Simulation summary

compound & space group & case & functional & result & experiment \\
\hline
Ti2TaP6TeO24 & R3 & - & r2SCANh & calculated band gap 2.36 eV & - \\
orthorhombic AlF$_3$ & Pmmn & - & a learned potential, on slabs that it relaxed and DFT didn't & mean surface energy of the equilibrium shape, from slabs that a learned potential relaxed and DFT didn't 0.73 J/m²; share of the equilibrium shape on its main form of face, from slabs that a learned potential relaxed and DFT didn't 29 %; flatness of the equilibrium shape, from slabs that a learned potential relaxed and DFT didn't 1.19; elongation of the equilibrium shape, from slabs that a learned potential relaxed and DFT didn't 1.47; sphericity of the equilibrium shape, from slabs that a learned potential relaxed and DFT didn't 0.86 & - \\
CsTbS2 & P63/mmc & - & r2SCAN+rVV10 & volume 28.8 Å³ per atom & - \\
cubic Laves phase Co$_2$Ta & - & - & r2SCAN & density 12.88 g/cm³; energy above competing phases 34 meV/atom; cohesive energy 5.91 eV/atom; states at Fermi level 0.68 per eV per atom & Co2Ta (α, MgZn2 type, P63/mmc): density 12.73 g/cm³ (X-ray density, X-ray diffraction) \\
MgPt2Sn3 & Pn-3m & (111) surface, slab: large & BEEF-vdW, on RPBE's structures & adsorption energy of O by BEEF-vdW 0.48 eV; adsorption energy of CO by BEEF-vdW -0.47 eV; adsorption energy of O less that of CO by BEEF-vdW 0.94 eV & - \\
Sc7Pd39Sn8SiB & Imm2 & - & r2SCAN & density 9.51 g/cm³; energy above competing phases 72 meV/atom; cohesive energy 4.66 eV/atom; states at Fermi level 0.17 per eV per atom & - \\
TaOsIr & Pnma & (013) surface & r2SCAN & work function 4.72 eV & - \\
orthorhombic NiCu$_2$SiS$_4$ & Fmm2 & - & HSE06 & magnetic moment 0.00 μB per atom & - \\